Calculated properties

crystal	symmetry	theory	mean bond length at the K site for 5-fold coordination [Å]
RbK3Cl4F4	No. 38	DFT-HSE06	2.713
KRb3Cl4F4	Amm2	DFT-r2SCAN	2.747